Calculated properties

formula  symmetry  theory  bulk modulus [GPa]
monoclinic Ga4BNP4  Cm, no. 8  PET-MAD-S 1.6 (machine-learned potential)  105
orthorhombic Al6Co5Fe  Cmmm, no. 65  PBEsol  195
monoclinic RhKSeS  C2/m, no. 12  PBEsol  64
triclinic RuFeSc10  P-1, no. 2  r2SCAN  65
orthorhombic AlMg3Co6Si2  Immm, no. 71  SevenNet-l3i5 (machine-learned potential)  150
Ta6CN5  Amm2  PET-MAD-S 1.6 (machine-learned potential)  272
monoclinic CdZn2Au6Mg3Ba3  C2, no. 5  SevenNet-l3i5 (machine-learned potential)  42
rhombohedral Ni6W7  R-3m, no. 166  PBEsol  300
trigonal Nb5Ta4  P-3m1, no. 164  PET-OMat-S (machine-learned potential)  175
LaIn2BiSe4  P2/m  r2SCAN  37
CaPtAl4  Cmcm  PBEsol  84
tetragonal MgRb2I4  I4/mmm, no. 139  r2SCAN  14